Simulation summary

Q: What does r²SCAN give for orthorhombic DyPtGe (Pnma)?
A: The mean Bader charge (Dy) is 1.68 e, the mean Bader charge (Pt) is -1.48 e and the mean Bader charge (Ge) is -0.20 e.

Task: estimate the r²SCAN result for orthorhombic TaNb$_{14}$Pd (Cmmm).
Answer: mean Bader charge (Ta) -0.11 e, mean Bader charge (Nb) 0.10 e and mean Bader charge (Pd) -1.34 e

Q: What does r2SCAN+rVV10 give for C7H6Cl2N4 (P21/c)?
A: The mean Bader charge (C) is 0.41 e, the mean Bader charge (H) is 0.10 e, the mean Bader charge (N) is -0.76 e and the mean Bader charge (Cl) is -0.23 e.

Task: estimate the r2SCAN+U result for orthorhombic NaMnPdO$_{4}$ (Imma).
Answer: mean Bader charge (Na) 0.88 e, mean Bader charge (Mn) 1.82 e, mean Bader charge (Pd) 1.47 e and mean Bader charge (O) -1.04 e

Q: What does r²SCAN give for Zr4MnN2 (Cmcm)?
A: The mean Bader charge (Zr) is 1.39 e, the mean Bader charge (Mn) is -1.71 e and the mean Bader charge (N) is -1.93 e.

Q: What does r2SCAN+U give for MnVF4 (Cmmm)?
A: The mean Bader charge (Mn) is 1.66 e, the mean Bader charge (V) is 1.63 e and the mean Bader charge (F) is -0.82 e.

Q: What does r2SCAN+rVV10 give for rhombohedral K$_{2}$ZrI$_{6}$ (R-3)?
A: The mean Bader charge (K) is 0.86 e, the mean Bader charge (Zr) is 2.06 e and the mean Bader charge (I) is -0.63 e.

Q: What does r²SCAN give for hexagonal ScAgSn (P-62m)?
A: The mean Bader charge (Sc) is 1.52 e, the mean Bader charge (Ag) is -0.57 e and the mean Bader charge (Sn) is -0.95 e.

Q: What does r2SCAN+rVV10 give for monoclinic RbCuSbCl$_{5}$ (C2/c)?
A: The mean Bader charge (Rb) is 0.88 e, the mean Bader charge (Cu) is 0.70 e, the mean Bader charge (Sb) is 1.66 e and the mean Bader charge (Cl) is -0.65 e.

Task: estimate the r²SCAN result for La14Co3Au6 (P3m1).
Answer: mean Bader charge (La) 1.16 e, mean Bader charge (Co) -1.61 e and mean Bader charge (Au) -1.90 e

Task: estimate the r2SCAN+rVV10 result for monoclinic Rb$_{2}$AgHCl$_{6}$ (P2$_{1}$/c).
Answer: mean Bader charge (Rb) 0.88 e, mean Bader charge (Ag) 0.89 e, mean Bader charge (H) 0.42 e and mean Bader charge (Cl) -0.51 e

Q: What does r2SCAN+U+rVV10 give for monoclinic Ce$_{2}$NiF$_{10}$·8H$_{2}$O (P2$_{1}$/c)?
A: The mean Bader charge (Ce) is 2.69 e, the mean Bader charge (Ni) is 1.43 e, the mean Bader charge (O) is -1.24 e, the mean Bader charge (H) is 0.64 e and the mean Bader charge (F) is -0.71 e.

Task: estimate the r2SCAN+rVV10 result for monoclinic Ag$_{3}$MgCl$_{8}$ (C2/m).
Answer: mean Bader charge (Ag) 0.83 e, mean Bader charge (Mg) 1.74 e and mean Bader charge (Cl) -0.53 e

Q: What does r²SCAN give for hexagonal VCoGa (P-62m)?
A: The mean Bader charge (V) is 0.94 e, the mean Bader charge (Co) is -0.73 e and the mean Bader charge (Ga) is -0.21 e.

Q: What does r2SCAN+U give for MgIn2VF6 (Fm-3m)?
A: The mean Bader charge (Mg) is 1.80 e, the mean Bader charge (In) is 0.94 e, the mean Bader charge (V) is 1.63 e and the mean Bader charge (F) is -0.88 e.

Task: estimate the r²SCAN result for KMnO4 (Pnma).
Answer: mean Bader charge (K) 0.91 e, mean Bader charge (Mn) 2.07 e and mean Bader charge (O) -0.75 e